* Si, (H_{i} + V_{Si}) complex, defect charge +1, point group C3v: r2SCAN meta-GGA bond length H-Si (at the defect, 64-site cell, one k-point) 1.487 Å, net spin moment 0 μB